Calculated properties

A W interstitial in monoclinic zirconia was studied in DFT-r2SCAN (remark: the spin is unsure; a lower state may be missing), where its local moment on the W atom (charge -1, in its PAW sphere) equals 0.70 μB.